Computed values

aqueous cleavage of the Ge-O bond of Ge(GeH3)3-OH (a cluster model of germanium) by HF2⁻, 3 further explicit waters, etchant at 1 mol/L, associative path
functional: LC-ωPBE-D3(BJ)/SMD//B3LYP-D4
remark: this method missed its lab check
Gibbs energy of the first intermediate relative to the separated reactants (adduct, 25 °C): 43.7 kJ/mol
Gibbs energy of the second intermediate relative to the separated reactants (adduct, 25 °C): 30.6 kJ/mol

the aqueous cleavage of the Si-O bond of Si(OSi(OH)3)2F-OSi(OH)3 (a cluster model of SiO2) by OH⁻, 3 further explicit waters, etchant at 1 mol/L, associative path
functional: r²SCAN-D4/SMD//B3LYP-D4
remark: this method missed its lab check
Gibbs energy of the first intermediate relative to the separated reactants (adduct, 25 °C): -2.0 kJ/mol
Gibbs energy of the second intermediate relative to the separated reactants (adduct, 25 °C): -39.5 kJ/mol
Gibbs energy of the third transition state relative to the separated reactants (Si-O breaks, 25 °C): -15.7 kJ/mol

Si–Sn oxidation by HO2⁻(aq) in SiGeSn modeled as the SiH3-SnH3 cluster, 3 further explicit waters, etchant at 1 mol/L, multistep oxidation
functional: PBE0-D3(BJ)/SMD//B3LYP-D4
remark: this method missed its lab check
Gibbs energy of the first intermediate relative to the separated reactants (adduct, 25 °C): 21.5 kJ/mol
Gibbs energy of the second intermediate relative to the separated reactants (with the bond broken and a new group on the center, 25 °C): -2.2 kJ/mol
Gibbs energy of the third transition state relative to the separated reactants (Sn-O forms and O-O breaks, 25 °C): 30.2 kJ/mol

In-O cleavage by H3PO4(aq) in a model of In silicate (cluster: [In(OH)3-OSi(OH)3]⁻), 3 further explicit waters, etchant at 1 mol/L, a path on which the metal first binds the new group
functional: r²SCAN-D4/SMD//B3LYP-D4
remark: this method missed its lab check; a structure keeps a stray imaginary mode; includes the metal's uptake of water; the metal may hold too few waters; forms with a further bridge, which can be much lower, were left out
Gibbs energy of the first intermediate relative to the separated reactants (with the bond whole and a new group other than water on the metal, 25 °C): -83.5 kJ/mol